Simulation summary

Rb2SnBr6 (rubidium hexabromostannate(IV)) (space group I4/m) was studied in LDA, where its formation energy equals -1.6 eV/atom.
sodium indium gallium telluride (Na2InGaTe4) (space group I-42m) was studied in PET-OMat-S (machine-learned potential), where its bulk modulus equals 23 GPa.
Sn4CdPbS2Te4 (space group Cm) was studied in PBEsol, where its density equals 6.730 g/cm³, its mean distance to the nearest neighbour equals 2.942 Å, its lattice constant a equals 22.13 Å, its lattice constant b equals 4.309 Å, its lattice constant c equals 7.519 Å and its β of the conventional cell equals 109.6 °.
Pt3CuAl2 (space group P4/mmm) (on the lattice of Rh3CuAl2) was studied in HSEsol+SOC, where its density of states within about 0.2 eV of the Fermi level equals 0.256 states/eV per atom.